DFT results

[r2SCAN+rVV10] BaHg₂Br₆ in C2/c, monoclinic: magnitude of e²qQ/h at the Hg site = 335 MHz, Hg NQR frequency ν_NQR (highest line) = 176 MHz
[r2SCAN meta-GGA] Fr₄NaHg₃F₁₂ in Im3̄m, cubic: electric field gradient Vzz at Hg = -11.1 ×10²¹ V/m², Hg quadrupolar asymmetry parameter ηQ = 0.00, magnitude of e²qQ/h at the Hg site = 104 MHz